1. reaction MoO2(acac)2* → MoO2(CH3C(O)CC(CH3)O)(acac)* + H* on Mo(110) precovered with 1.1 acac per nm², 1.75 nm² cell, acac: acetylacetonate: harmonic transition-state theory on optB88-vdW//rev-vdW-DF2 (remark: the same calculation in rev-vdW-DF2 missed its lab check on clean surfaces' barriers; the program warned about an electronic state; the barrier may be far too high, as the path may not begin at the reactant's lowest pose; the search may have missed a lower arrangement of the layer; may be too fast, as any rise to the separated fragments isn't counted) log10 of the forward rate constant in s⁻¹ (200 °C) 4.7, log10 of the forward rate constant in s⁻¹ (300 °C) 6.2, log10 of the forward rate constant in s⁻¹ (400 °C) 7.3
2. bixbyite Y$_{2}$O$_{3}$, germanium-vacancy pair ($\mathrm{Ge_{Y}}$–$\mathrm{V_{O}}$), charge -2, spin 1/2, on the Y site with 6 O at a mean 2.28 Å, about C1 symmetry, nucleus: O with 4 Y at 2.27 to 2.36 Å, 3.7 Å from the atom with the most spin: PBEsol on HSE06 geometries isotropic ¹⁷O hyperfine coupling a -6.81 MHz, axial ¹⁷O hyperfine coupling b (A∥ = a + 2b) -2.71 MHz, quadrupole coupling eQVzz/h of ¹⁷O 0.79 MHz, net spin on the atom (in its Voronoi cell) 0.036 electrons
3. O diffusion in bulk fcc Ag: PBEsol (remark: the same calculation in r2SCAN missed its lab check) energy of the substitutional O above the most stable state of O there 0.25 eV, energy of the interstitial O above the most stable state of O there 0.00 eV
4. RuAl [#221], beryllium-on-ruthenium substitution ($\mathrm{Be_{Ru}}$), chemical potentials bounded by the elemental phases or spontaneous vacancy formation, competing compounds not considered: RPBE on r2SCAN geometries (remark: not checked against measurements) solution energy (Ru-rich, Be from bulk Be) 0.84 eV, solution energy (Al-rich, Be from bulk Be) -0.43 eV
5. sixfold-coordinated site on the α-AlF$_{3}$ (01$\bar{1}$2) surface, ligand transfer F* + Zn(C2H5)2 → C2H5* + ZnF(C2H5), which hands C2H5 to a top Al atom (originally bonded to 6 F), 1.92 nm² supercell: ωB97M-V//r2SCAN+rVV10 (remark: not checked against measurements) adsorption energy before reaction (negative if bound) -1.22 eV, reaction energy (from the separated reactants to the separated products) 0.83 eV
6. α-cristobalite SiO$_{2}$(101) surface with a coverage of 4.9 Cl/nm², etch step (*O)3SiCl + H2O(g) → (*O)2SiCl(OH) + *OH (H2O breaking the Si-O back bond), cell area 1.63 nm²: r2SCAN+rVV10 highest occupied level of the slab (before the step, relative to vacuum) -8.57 eV, lowest unoccupied level of the slab (before the step, relative to vacuum) -1.77 eV, change in the cell's outward dipole (with the products adsorbed, from the surface before the step) 0.19 e Å
7. monoclinic ZrO2 [P21/c], F on O's site next to Mg on Zr's site, charge 0, spin 1/2, on the O site with 3 Zr at a mean 2.09 Å, about C1 symmetry, nucleus: Zr with 7 O at 2.05 to 2.25 Å, 2.25 Å from the atom with the most spin: HSE06 (remark: this charge is never the stable one; the isotropic part is numerically unsure by about 3 MHz; the isotropic part lacks core polarization) isotropic ⁹¹Zr hyperfine coupling a 9.63 MHz
8. Ni$_{3}$Si [#221], interstitial phosphorus diffusion, via a kick-out step in which P replaces a lattice Ni atom: RPBE + harmonic transition-state theory on rescaled r2SCAN geometries and vibrations (remark: not checked against measurements; the small cell strains the interstitial, raising its energy; the small cell strains the saddle, raising its energy; one saddle of the network is mostly a move of host atoms, with an assumed prefactor; one hop wasn't confirmed by a DFT saddle, so a barrier may be higher; most of the impurity would be trapped at vacancies, so a measured diffusivity would be lower) log10 of the diffusivity in m²/s (100 °C) -13.7, log10 of the diffusivity in m²/s (400 °C) -10.8, log10 of the diffusivity in m²/s (800 °C) -9.5, activation energy of diffusion (Arrhenius slope at 400 °C) 0.48 eV, log10 of the diffusion prefactor D0 in m²/s (400 °C) -7.3
9. alpha-BeO, boron-boron pair ($\mathrm{B_{Be}}$–$\mathrm{B_{Be}}$), charge -2, C1 symmetry, local vibrational mode: the 2nd highest of 2: r²SCAN (remark: its lab check passed, but had no case like this) isotope shift of the harmonic wavenumber (¹⁰B in place of ¹¹B at both of the defect's B) 29.6 cm-1, isotope shift of the harmonic wavenumber (¹⁸O in place of ¹⁶O at an O 1.39 Å from the defect's B) -18.7 cm-1
10. clean, distorted cubic TaN(100) surface, surface Ta atom (bonded to 5 N, and to Cl of the adsorbate; 0.6 Å below the adsorbate-free surface's top heavy atom) beside reacted SiCl2 (split into ClSi (on N and Ta) and Cl (on Ta)), adsorbed at a surface density of 0.65 × 10¹⁴ per cm²: r2SCAN+rVV10 (remark: the thin slab distorts; the surface is metastable, as it has a lower form; includes a rearrangement of the slab; other products may be lower) shortest bond length Ta-N 2.10 Å, longest bond length Ta-N 2.31 Å, bond length Ta-Cl (to the adsorbate) 2.66 Å
11. C diffusion along the coincidence interface of Cu(111) with Ru(0001), matched at 13:12 surface cells, rotated by 16.1°, Ru strained by -2.7% and -2.7%: RPBE (remark: the same calculation in r2SCAN missed its lab check; an idealized interface) energy of the interstitial C above the most stable state of C there 0.00 eV
12. gaseous AlH3, name: aluminium trihydride: G0W0@ωB97X-D3(BJ)//ωB97X-D3(BJ) binding energy of occupied level 1 (counted from the highest, with levels of like energy grouped) 11.6 eV
13. GaN, indium-vacancy pair ($\mathrm{In_{Ga}}$–$\mathrm{V_{Ga}}$), spin-polarized, total moment 1 μB at charge state -2 and 0 μB at charge state -3: DD-r2SCAN (remark: such values missed their lab check) relaxation energy (charge -2, from the geometry of charge -3) 0.57 eV, Huang Rhys factor (charge -2, from the geometry of charge -3) 14, effective phonon energy (charge -2, along the -2/-3 configuration coordinate) 35 meV, relaxation energy (charge -3, from the geometry of charge -2) 0.64 eV, Huang Rhys factor (charge -3, from the geometry of charge -2) 15, effective phonon energy (charge -3, along the -2/-3 configuration coordinate) 38 meV
14. V_Ga near the interface of Si$_{3}$N$_{4}$ on the polar faces of Al$_{0.25}$Ga$_{0.75}$N, 3.9 Å inside Al$_{0.25}$Ga$_{0.75}$N from its N-polar (000$\bar{1}$) interface with Si$_{3}$N$_{4}$ (interface 2), bonded to 4 N: HSE06 (remark: one site in one model; the defect moves or rebonds away from this site) net spin moment (charge state -3) 0.00 μB, shortest distance across the vacancy, N-N (charge state -3) 3.01 Å
15. monoclinic HfO$_{2}$, scandium-vacancy pair ($\mathrm{Sc_{Hf}}$–$\mathrm{V_{O}}$), O sublattice position coordinated by 3 Hf atoms, mean separation 2.08 Å, total spin magnetization 0 μB (charge state +1), 1 μB (charge state 0), metastable state of the 0 defect: HSE06 mass-weighted displacement ΔQ between the charge states (+1/0) 3.30 amu^½ Å, largest displacement of an atom between the charge states (+1/0) 0.25 Å
16. SiO2 on the polar faces of 4H-SiC, C atom (bonded to 3 Si at 1.77 to 1.78 Å; 2.1 Å from the defect's centre; 5.7 Å into the 4H-SiC from the interface at the C face (000-1) of 4H-SiC) (the lower in binding energy of 2 such) at a Si vacancy (charge -3; spin moment 1 μB; 6.4 Å into the 4H-SiC from the interface at the C face (000-1) of 4H-SiC) in a stack: r2SCAN ΔSCF on HSE06 geometries (remark: atoms' shifts narrowly missed their lab check; one small model of the interface; the mean of any spin-split line) core-level C 1s binding-energy shift (relative to the same atom without the defect) -3.04 eV
17. CoSi2 [Fm-3m], Pt migration by the vacancy mechanism, starting from Pt on Si's site and a vacancy of Si, whose lowest pair has Pt moved to Co's site: r²SCAN (remark: a structure wasn't relaxed in its final electronic state) Bader charge of Pt (in the lowest state) -1.51 e, magnetic moment of Pt (in the lowest state) 0 μB, relaxation volume (in the lowest state) -5.3 Å³, shortest Pt-Si distance (in the lowest state) 2.41 Å, shortest Pt-Co distance (in the lowest state) 2.57 Å
18. a-In-Ga-O (cation ratio In:Ga = 1:1), O atom (neighbours Ga at 1.98 Å (which has 5 O), In at 2.03 Å (4 O), In at 2.16 Å (5 O); 2.78 Å from the defect) at an O vacancy (charge +2; the missing O was bonded to 1 In and 2 Ga; nearest metals In at 2.4 Å, Ga at 2.9 Å, In at 3.3 Å, Ga at 3.4 Å and Ga at 3.5 Å): HSE06 ΔSCF on r2SCAN geometries (remark: not checked against measurements; a learned potential made the glass; includes a lasting rearrangement of the glass; without the cell's charged background, about 0.2 eV higher per unit of positive charge) core-level O 1s binding-energy shift (relative to its element's mean in the defect-free film) 0.05 eV
19. amorphous Ga-Zn oxide (Ga:Zn = 5:1), O atom (bonded to 3 Ga; 2.95 Å from the defect) at an O vacancy holding one H (charge +1; as H on metal; the missing O was bonded to 2 Ga and 1 Zn; nearest metals Ga at 1.7 Å, Zn at 2.0 Å, Ga at 2.5 Å, Ga at 2.8 Å and Ga at 3.2 Å): r²SCAN (remark: not checked against measurements; a learned potential made the glass; without the cell's charged background, about 0.2 eV higher per unit of positive charge; with the core hole its sign may differ) initial-state O 1s binding-energy shift (relative to its element's mean in the defect-free film) 0.21 eV, initial-state O 1s binding-energy shift (relative to the same atom without the defect) -0.09 eV
20. hydroxylated (0001) surface of α-Al$_{2}$O$_{3}$ with a bridging OH coverage of 15.3 per nm², ordered monolayer of the aminosilane C15H36N2Si (O-H* + R-SiMe2(NMe2) → O-SiMe2R* + HNMe2, R = 11-aminoundecyl), molecules packed at 2.04 per nm², 2 to a cell: r2SCAN+rVV10 on rev-vdW-DF2 geometries (remark: this kind of calculation missed its lab check; such changes were mostly too negative) change in work function on coating (the step in the vacuum level, with no band bending) 0.12 eV
21. polar orthorhombic (Pca21) HfO2 with Lu on 6.25% of the cation sites and compensating vacancies on 1.56% of the O sites, clamped to the polar phase's (001) plane at 0% biaxial strain, in its own lowest orientation, one quasi-random Hf30Lu2O63 cell: LDA (remark: not checked against measurements) energy relative to the polar Pca21 film 0.0 meV per formula unit
22. CH$_{3}$CH(CH$_{3}$)OH* dissociation to CH$_{3}$C(CH$_{3}$)OH* + H* on Cl/Rh(111) with 6.0 Cl atoms/nm², supercell area of 1.01 nm²: harmonic transition-state theory on RPBE//rev-vdW-DF2 (remark: the barrier may be too high, as the path starts above the reactants' lowest state; the barrier may be too low, as DFT didn't follow the whole path; may be too fast, as any rise to the separated fragments isn't counted; the reactant is unbound in this method, so this means little) log10 of the forward rate constant in s⁻¹ (200 °C) 2.1, log10 of the forward rate constant in s⁻¹ (300 °C) 3.9, log10 of the forward rate constant in s⁻¹ (400 °C) 5.2
23. InGaZnO4 [P2/m], Mg on Zn's site next to interstitial F, with its cations ordered, net spin 1 μB at charge 0 and 0 μB at charge -1: HISS (remark: the same atoms are lower as another defect) mass-weighted displacement ΔQ between the charge states (0/-1) 5.33 amu^½ Å, largest displacement of an atom between the charge states (0/-1) 0.53 Å
24. theta-phase CuAl$_{2}$, (112)[1$\bar{1}$0] symmetric tilt GB, Ta on Al site, areal solute density 1/0.83 nm⁻²: RPBE (remark: not checked against measurements; the fracture surfaces are metastable) Rice-Wang change in the work of separation per solute atom (negative if embrittling) (solute at its most stable site on either fracture surface) 0.25 eV